orthorhombic V2CSi (space group Pmn21) by r²SCAN => enthalpy of formation -0.38 eV/atom
monoclinic AgHfNbO5 (space group C2/c) by HLE16 => mean electronic dielectric constant ε_∞ 3.773, long-wavelength refractive index n_∞ averaged over polarisation directions 1.942
double perovskite LiBa2O6I by r²SCAN => atomic volume 13.8 Å^3/atom
monoclinic K2AlGaS4 (space group C2) by PET-OMAD-S (machine-learned potential) => atomic volume 26.1 Å^3/atom